Compound  Symmetry  Method  Density of states within about 0.4 eV of the Fermi energy [states/eV per atom]
Ba4SbAs3  P1  vdW-DF-cx  0.208